Simulation summary

Compound	Space group	System	Theory	Remark	Total magnetic moment per atom [μ_B/atom]
Sc3Ir2Co(010) surface	Cmmm	20.1 Å film	HSE06	-	0.15
NbRu3	-	(0001) film, about 9 Å thick, with Co for the outermost Ru	PBEsol	-	0.44
FeCo5Al4(110) surface	P4/mmm	4.0 Å film	PBEsol	-	0.65
UPAs(100) surface	P4/nmm	9.5 Å film	r²SCAN	-	0.56
CrRh3(111) surface	Pm-3m	4.3 Å film	LDA	doubtful	0.37
Fe2Ni3Cu(110) surface	P4/mmm	5.3 Å film	N12	-	1.17
Hf5VAg4	Cmmm	-	HSE06	-	0.04
HoCuAs2	P4/nmm	-	PBEsol+U+SOC	-	0.96
MnGaSn(001) surface	I4/mmm	18.3 Å film	HSE06	-	1.17
CoPd2(001) surface	C2/m	5.9 Å film	r²SCAN	doubtful: this method may have relaxed the cell to another structure than the given one	0.95
MgCr5Te8	F-43m	-	r²SCAN	-	1.14
NbCo6Al5	Cmmm	-	vdW-DF2	-	0.19
InNiO3	R3c	(11-20) surface, 7.8 Å film	HSE06	-	0.20
Fe2Pd7(001) surface	Fmmm	11.6 Å film	HSEsol	-	1.06
YNiF5(110) surface	C2/c	10.1 Å film	r²SCAN+rVV10	not the ground state	0.29
Ni8N	Fm-3m	-	PBEsol	-	0.26